Calculated properties

compound & symmetry & functional & result \\
\hline
Y3RuAl3Ge2 & P-62m & r²SCAN & yttrium 4d density of states at the Fermi energy per eV per yttrium atom 0.39; ruthenium 4d density of states at the Fermi energy per eV per ruthenium atom 0.29; aluminum 3p density of states at the Fermi energy per eV per aluminum atom 0.16; germanium 4s density of states at the Fermi energy per eV per germanium atom 0.003; germanium 4p density of states at the Fermi energy per eV per germanium atom 0.094 \\
AgLaSi & No. 194 & r²SCAN & EFG tensor eigenvalue V$_{zz}$ for Si -1.48 ×10²¹ V/m²; electric field gradient asymmetry η at the silicon nucleus 0.00 \\